DFT results

With transition-state theory on r2SCAN+rVV10, we obtain for the reaction O-SiHCl2* + H2O → O-SiHCl(OH)* + HCl (co-reactant's ligand exchange; following O-H* + SiHCl3 → O-SiHCl2* + HCl; the grafted Si is bonded to one O of the surface) on silanol-terminated SiO2(101) in the α-cristobalite structure, αOH = 4.9 OH/nm² (single silanols only) (1.63 nm² cell) (remark: this method missed its lab check on barriers) a log10 of the rate constant of crossing the barrier in s⁻¹ (from the adsorbed state, 300 °C) of 8.3 and a log10 of the rate constant of crossing the barrier in s⁻¹ (from the adsorbed state, 400 °C) of 8.9.